scalar-relativistic LDA predicts that a single gas-phase pair of neutral F and Ga atoms (most stable electronic state found, E = 0 for the dissociated atoms) (remark: not checked against measurements) has an interatomic potential energy U(r) at r = 0.15 Å of 9403.5 eV, an interatomic potential energy U(r) at r = 0.2 Å of 5354.3 eV, an interatomic potential energy U(r) at r = 0.25 Å of 3389.5 eV, an interatomic potential energy U(r) at r = 0.3 Å of 2271.9 eV, an interatomic potential energy U(r) at r = 0.35 Å of 1528.5 eV and an interatomic potential energy U(r) at r = 0.4 Å of 1052.7 eV.

r²SCAN+rVV10 predicts that bis(ethylcyclopentadienyl)ruthenium adsorbed on a full inhibitor layer of butanethiol (bound by BuSH → C4H9S* + ½ H2; 5.9 per nm²), less one molecule per cell, on clean Mo(110) surface (simulation cell cross-section 1.54 nm²) has a nearest molecule-to-inhibitor H-H distance of 2.26 Å, a z(Ru, precursor) − z(top heavy atom, undisturbed layer) of 3.6 Å and a q_Bader of the adsorbed molecule of 0.01 e.

ωB97M-V//ωB97X-D3(BJ) predicts that gaseous GeH2Cl (name: chlorogermyl radical) (remark: not checked against measurements) has a vertical IE of 8.93 eV, an IE_ad of 7.95 eV, a vertical EA of 1.52 eV, an AEA of 2.33 eV and a vertical detachment energy of the anion of 2.93 eV.

RPBE//r²SCAN+rVV10 gives the reaction CoCl2(NH3)2* → CoCl2(NH3)2(g) at the added Co atom (originally bonded to 3 Co) on Co(0001) with an adatom (1.31 nm² cell) (remark: not checked against measurements; a state may be metastable; another spin state is close in energy) an etch product desorption energy of 1.22 eV.

r²SCAN+rVV10 gives single Cr adatom on a free-standing pristine GaSe monolayer (saddle-point geometry for through-sheet diffusion) a structural deformation energy of the sheet of 1.89 eV.

ωB97X-D3(BJ) predicts that gaseous InMeI2⁺ (doublet, cation of: diiodo(methyl)indium) has a R_In–C of 2.099 Å, an In–I distance (center to ligand) of 2.665 Å, a narrowest C–In–I angle of 142 deg, a maximum C–In–I valence angle of 143 deg and a ∠I–In–I of 75 deg.

PBE0-D3(BJ) predicts that gaseous Al(Me-amd)Cl2 (Me-amd: N,N'-dimethylacetamidinate) has a dipole moment (magnitude) of 6.61 D, a HOMO energy of -6.85 eV, a calculated HOMO–LUMO energy gap of 6.26 eV, a vibrational energy at 0 K of 355.8 kJ/mol and an absolute entropy at 298 K and standard pressure of 465 J/(mol K).

a mean-field microkinetic model on optB88-vdW//rev-vdW-DF2 (worse than guessing on published processes) predicts that thermal ALD of CoSi on Co/Si-terminated CoSi(100) from Co(tmeda)Cl2, then SiH4, then H2 (doses: 10 Pa for 2 s then 100 Pa for 10 s then 100 Pa for 10 s, with 5 s purges, tmeda: tetramethylethylenediamine) (remark: this model missed its lab check; growth from the precursor alone may be false; the precursor already loosens a ligand as it lands; the model has no sink for the precursor's carbon, so any that stays limits growth; some by-products' volatility is assumed; self-limited growth, off the film's composition; the amount may depend on the film's assumed reach) has a net Co atom uptake per ALD cycle at 300 °C of 21 atoms/nm² and a net Si atom uptake per ALD cycle at 300 °C of 41 atoms/nm².

HSE06+rVV10 on r²SCAN+rVV10 geometries predicts that single Ti atom on freestanding pristine hexagonal bilayer SiO2 (remark: the same calculation in r2SCAN+rVV10 missed its lab check) has an Eb at the lowest-energy site, relative to the free atom (positive = bound) of 0.15 eV and a transition-state energy for penetration relative to the free atom of 0.43 eV.

rev-vdW-DF2 on r²SCAN+rVV10 geometries gives one CH4 molecule in glassy SiO2 (bottleneck of one cell, ring = 9 Si + 9 O, d(bottleneck center–nearest atom) = 2.05 Å in the unperturbed host, guest–host d_min = 1.96 Å for H···O) (remark: not checked against measurements; a learned potential made the glass) an activation energy for permeation, from the gas phase to the top of the easiest path through the glass of 1.67 eV and a diffusion barrier (highest point on the lowest-barrier path through the glass, relative to the lowest-energy site) of 2.06 eV.

GGA-PBEsol predicts that interstitial O at the Σ7 (321)[-111] symmetric tilt grain boundary in bcc W (one O atom per 0.38 nm² of boundary, pulled along its normal at 0 K with the lateral lattice held, 60-site bicrystal 5.5 Å across at its narrowest with boundaries 13 Å apart, strain counted from the clean bicrystal's length, tension positive) (remark: not fully relaxed) has a normal component of stress at 12% extension of 17.7 GPa.

B3LYP-D4/C-PCM gives the cleavage of the Si–N bond of the silicon nitride cluster model Si(NH2)3-NHSiH3 by HF in aqueous solution (3 additional explicit water molecules, 1 M etchant, associative mechanism) (remark: this method missed its lab check; probably overstates the barrier, as another protonated group would leave first; ωB97M-V's Si-N barriers are far below those from measured etch rates) a Gibbs free energy rise ΔG (25 °C, between the two barrier-defining points of ωB97M-V) of 58.3 kJ/mol.